Calculated properties

HSE06 on r²SCAN+rVV10 geometries gives halite-type GaN with chromium replacing 16.7% of the host cations (stress-free, one quasi-random Ga40Cr8N48 cell) (remark: not checked against measurements; an electronic state is unsure) a highest occupied level relative to that of the wurtzite phase, aligned at the anions of -1.50 eV and a CBO with respect to the wurtzite phase (anion-aligned, positive if higher than in wurtzite) of -0.49 eV.